DFT results

We ran DFT-r2SCAN on TiVCr (#74) and found that its reflectance at 450 nm is 60 %, its reflectance at 550 nm is 62 %, its reflectance at 633 nm is 66 % and its reflectance at 650 nm is 65 %.
We ran DFT-r2SCAN on Sc3Ni8Sn (#160) and found that its reflectance at 450 nm is 57 %, its reflectance at 550 nm is 58 %, its reflectance at 633 nm is 59 % and its reflectance at 650 nm is 60 %.
We ran DFT-r2SCAN on La2Pt6Sb (#12) and found that its reflectance at 450 nm is 46 %, its reflectance at 550 nm is 50 %, its reflectance at 633 nm is 55 % and its reflectance at 650 nm is 56 %.
When Nb5H4 (I4/m) is calculated with DFT-r2SCAN, the reflectance at 450 nm is 50 %, the reflectance at 550 nm is 53 %, the reflectance at 633 nm is 55 % and the reflectance at 650 nm is 55 %.
When TaRh2Zn (#139) is calculated with DFT-r2SCAN, the reflectance at 450 nm is 48 %, the reflectance at 550 nm is 42 %, the reflectance at 633 nm is 45 % and the reflectance at 650 nm is 46 %.
When Zr2Co3Si (#194) is calculated with DFT-r2SCAN, the reflectance at 450 nm is 60 %, the reflectance at 550 nm is 55 %, the reflectance at 633 nm is 59 % and the reflectance at 650 nm is 60 %.
We ran DFT-r2SCAN on Ba4Nb14O23 (#65) and found that its reflectance at 450 nm is 29 %, its reflectance at 550 nm is 36 %, its reflectance at 633 nm is 38 % and its reflectance at 650 nm is 38 %.
When BaCuBiSb (#129) is calculated with r2SCAN+rVV10, the reflectance at 450 nm is 36 %, the reflectance at 550 nm is 30 %, the reflectance at 633 nm is 46 % and the reflectance at 650 nm is 50 %.